r²SCAN predicts that the (001) Ca$_{4}$PbTe$_{5}$ surface (space group I4/mmm, #139) (15.8 Å thick film) has a valence band maximum below the vacuum level of 4.5 eV.
PBEsol predicts that the (100) BaFeLaO$_{4}$ surface (space group I4mm, #107) (5.6 Å thick film) (remark: doubtful) has an E$_{surf}$ of 1.0 J/m^2.
BEEF-vdW gives a neutral magnesium monovacancy in MgNSc$_{3}$ (space group Pm$\bar{3}$m, #221) (vs. pure elements, 35 atoms/cell) (remark: doubtful: it includes the strain energy of another functional's geometry) a defect formation enthalpy ΔH$_{f}$ of 2.2 eV.
r2SCAN+D4 predicts that the (100) N$_{2}$Se$_{2}$Sr$_{5}$ surface (space group C2/m, #12) (11.5 Å thick film) has an E$_{surf}$ of 0.5 J/m^2.
PBEsol gives the (11$\bar{2}$0) F$_{6}$Na$_{2}$Th surface (space group P$\bar{3}$1m, #162) (8.4 Å thick film) a calculated smallest direct gap of 5.168 eV.
HSE06 predicts that a lead dopant on an indium site (next to 1 As and 3 Sb) in AlAsInSb (space group P3m1, #156) (1-in-8 replacement) has a calculated energy separation between the highest filled and lowest empty states of 0.000 eV.
HSE06 gives the (10$\bar{1}$0) F$_{6}$NiPd surface (space group R$\bar{3}$, #148) (7.1 Å thick film) a maximum atom-resolved spin moment of 1.742 μB.
PBEsol predicts that a manganese dopant on an iron site in δ-Al$_{3}$FeSi$_{2}$ (space group Pbcn, #60) (1-in-4 replacement) has an electronic density of states near the Fermi level (within about 0.4 eV) of 0.298 states/eV per atom.
HSE06 gives the (110) surface of Ti3TaRu4 (space group P4/mmm) (6.5 Å film) an electronic density of states near the Fermi level (within about 0.2 eV) of 0.540 states/eV per atom.
rev-vdW-DF2 gives AsAuCa (space group P$\bar{6}$m2, #187) (remark: doubtful: it includes the strain energy of another functional's geometry) a formation energy from the elements of -0.8 eV/atom.
MEAM (force field) predicts that the (11$\bar{2}$0) Co$_{2}$Fe$_{3}$Ni$_{2}$ surface (space group R3m, #160) (3.7 Å thick film) has an E$_{surf}$ of 2.2 J/m^2.
r²SCAN gives a silicon dopant on a nitrogen site (next to 1 Mg and 3 Sc) in MgN$_{8}$Sc$_{6}$Sn (space group P$\bar{4}$2m, #111) (1-in-16 replacement) a ΔE$_{sub}$ of 5.9 eV.